First-principles data

Calculations on ordered Si0.5Ge2.5N4 (I-4, no. 82) with r²SCAN (remark: doubtful) yield a direction-averaged hole mass m_h (harmonic mean) of 1.482 m_e. Calculations on an ultrathin sheet of ScAgP2S6 (P-31c, no. 163) (thickness of 2 layers) with HSE yield a CBM depth below vacuum of 3.77 eV. With LDA, we obtain for a (001) film of TaC (about 9 Å thick, with Nb for the outermost Ta) a vacuum work function of 3.85 eV. With GGA-PBEsol, we obtain for zinc blende aluminum arsenide(1 1 0) surface (film 12.2 angstroms in thickness) an ionization energy of 5.40 eV. In experiments on AlAs (F-43m), the ionisation energy is 6 eV.